Computed values

With r2SCAN, we obtain for ordered BaZr$_{0.5}$Ti$_{0.5}$O$_3$(110) surface [Fm$\bar{3}$m] (2 O termination above Ba$_2$ZrTiO$_2$) a specific surface energy of 1.51 J m⁻².
With r2SCAN, we obtain for Zr$_5$Sn$_3$P(0001) surface [P6$_3$/mcm] (a half-occupied layer of Zr$_2$P termination above Zr$_3$Sn$_3$) a specific surface energy of 1.64 J m⁻².
Calculations on SmCuSi(0001) surface [P6$_3$/mmc] (a half-occupied layer of Sm termination above CuSi) with r2SCAN yield a specific surface energy of 1.61 J m⁻².
With r2SCAN, we obtain for the (130) surface of Sc4SiS2 [Cmcm] (ending in ScSi over 2 Sc) a specific surface energy of 0.95 J m⁻².
With r2SCAN, we obtain for Ce$_3$CI$_5$(001) surface [P$\bar{1}$] (I termination above I and I) a specific surface energy of 0.07 J m⁻².
With r2SCAN, we obtain for a (111) slab of clinocervantite (SbO$_2$) (O termination above O, O and SbO) a specific surface energy of 0.87 J m⁻².
With r2SCAN, we obtain for Heusler Ru$_2$TiSn(100) surface [Fm$\bar{3}$m] (a half-occupied layer of Ru termination above TiSn) a specific surface energy of 2.60 J m⁻².
Calculations on Ba$_2$AlS$_4$(010) surface [P$\bar{1}$] (Ba termination above Ba and 3 S) with r²SCAN+rVV10 yield a specific surface energy of 0.43 J m⁻².
Calculations on the (110) surface of Zn2SnGeN4 [Pmn21] (ending in GeN over ZnN) with r2SCAN yield a specific surface energy of 1.61 J m⁻².
With r2SCAN, we obtain for Ga(SO$_4$)F(001) surface [P$\bar{1}$] (a half-occupied layer of Ga termination above O) a specific surface energy of 0.78 J m⁻².
With r²SCAN+rVV10, we obtain for Ba$_2$Sb$_3$(10$\bar{1}$) surface [P2$_1$/c] (Sb termination above 4 Sb) a specific surface energy of 0.53 J m⁻².
With r2SCAN, we obtain for the (100) surface of LaIrO3 [Pnma] (ending in 2 O over La) a specific surface energy of 1.50 J m⁻².
Calculations on ZnPdPt$_2$O$_6$(021) surface [Cmmm] (2 O termination above O) with r2SCAN yield a specific surface energy of 1.43 J m⁻².
With r2SCAN, we obtain for Pt$_4$Zn$_3$Al(001) surface [I4/mmm] (a half-occupied layer of Zn termination above 2 Pt) a specific surface energy of 1.61 J m⁻².
Calculations on Y$_5$Ge$_3$(10$\bar{1}$1) surface [P6$_3$/mcm] (a half-occupied layer of Y termination above Ge, Y, YGe, Y, Ge and 2 Y) with r2SCAN yield a specific surface energy of 1.35 J m⁻².
With r2SCAN, we obtain for the (110) surface of Sr2Rh [Fm-3m] (ending in half a plane of Sr2Rh over Sr2Rh) a specific surface energy of 0.55 J m⁻².
With r2SCAN, we obtain for Er$_5$Ge$_3$C(10$\bar{1}$1) surface [P6$_3$/mcm] (a half-occupied layer of C termination above Er) a specific surface energy of 1.23 J m⁻².
With r2SCAN, we obtain for Ba$_3$Bi$_2$O$_6$(100) surface [I4/mmm] (Ba$_3$Bi$_2$O$_6$ termination above Ba$_3$Bi$_2$O$_6$) a specific surface energy of 0.34 J m⁻².
With r²SCAN+rVV10, we obtain for CaFe2O4-type BaDy$_2$S$_4$(001) surface (S termination above BaS) a specific surface energy of 0.84 J m⁻².
Calculations on NaCl-type YBi(110) surface (YBi termination above YBi) with r²SCAN+rVV10 yield a specific surface energy of 1.19 J m⁻².
Calculations on the (0001) surface of Zr5Sn3B [P63/mcm] (ending in half a plane of Zr2B over Zr3Sn3) with r2SCAN yield a specific surface energy of 1.65 J m⁻².
Calculations on Ba$_2$F$_5$(110) surface [Ibam] (F termination above Ba) with r2SCAN yield a specific surface energy of 0.43 J m⁻².
Calculations on Sr$_3$AlHO$_4$(100) surface [I4/mcm] (Sr termination above 2 O) with r2SCAN yield a specific surface energy of 1.06 J m⁻².
With r2SCAN, we obtain for brannerite-type ZnV$_2$O$_6$(20$\bar{1}$) surface (O termination above V) a specific surface energy of 0.75 J m⁻².
With r2SCAN, we obtain for pyrite-type RhSe$_2$(110) surface (a half-occupied layer of Se termination above RhSe and Se) a specific surface energy of 0.53 J m⁻².
With r2SCAN, we obtain for A15 Nb$_3$Al(110) surface (a half-occupied layer of Nb termination above Nb and Al) a specific surface energy of 2.40 J m⁻².
With r2SCAN, we obtain for the (100) surface of Ho3FeB7 [Cmcm] (ending in Ho3FeB7 over Ho3FeB7) a specific surface energy of 2.37 J m⁻².
With r2SCAN, we obtain for a (110) slab of YAG (Y$_3$Al$_5$O$_{12}$) [Ia$\bar{3}$d] (a half-occupied layer of Al termination above O) a specific surface energy of 2.24 J m⁻².
With r²SCAN+rVV10, we obtain for BiSbS$_3$(100) surface [Pnma] (S termination above Sb) a specific surface energy of 0.26 J m⁻².
Calculations on BaBiO$_2$Cl(010) surface [Cmcm] (Cl termination above Ba) with r2SCAN yield a specific surface energy of 0.32 J m⁻².
With r²SCAN+rVV10, we obtain for LiSrSb(100) surface [Pnma] (a half-occupied layer of Sr termination above Li, Sb, Sb, Li, 2 Sr and Li) (remark: The ionisation energy lies outside the usual range, so it may be wrong) a specific surface energy of 0.83 J m⁻².
Calculations on the (110) surface of MgHg3S4 [P-43m] (ending in half a plane of Hg2S2 over MgHgS2) with r²SCAN+rVV10 yield a specific surface energy of 0.54 J m⁻².